Calculations on Ag5(AsO4)2 (P-4) with r2SCAN meta-GGA yield a magnetic moment per atom of 0.06 Bohr magnetons per atom. With r²SCAN+D4, we obtain for LaBr3 (lanthanum tribromide) (P63/mmc) a magnetic moment per atom of 0.00 Bohr magnetons per atom. Calculations on CsCeNb2O7 (P4/mmm) with r2SCAN meta-GGA yield a magnetic moment per atom of 0.00 Bohr magnetons per atom. With r2SCAN meta-GGA, we obtain for TiNbVMoC4 (P3m1) a magnetic moment per atom of 0.03 Bohr magnetons per atom. With rev-vdW-DF2, we obtain for As2TeSe2 (C2/m) a magnetic moment per atom of 0.00 Bohr magnetons per atom. With DFT (PBE), we obtain for Cs2AuTaSe4 (Fddd) a magnetic moment per atom of 0.00 Bohr magnetons per atom. With DFT (PBE), we obtain for HfNiPH (Pnma) a magnetic moment per atom of 0.00 Bohr magnetons per atom. Calculations on Mn2SiB2 (P63/mmc) with r2SCAN meta-GGA yield a magnetic moment per atom of 0.00 Bohr magnetons per atom. Calculations on NdMgRh4 (F-43m) with r2SCAN meta-GGA (remark: 4f moments left out) yield a magnetic moment per atom of 0.00 Bohr magnetons per atom. Calculations on Al2SbAs (P-4m2) with HSEsol yield a magnetic moment per atom of 0.00 Bohr magnetons per atom. With r2SCAN meta-GGA, we obtain for La2MnO4 (Cmce) a magnetic moment per atom of 0.00 Bohr magnetons per atom. With r2SCAN meta-GGA, we obtain for RbMnH3 (P63/mmc) a magnetic moment per atom of 0.00 Bohr magnetons per atom.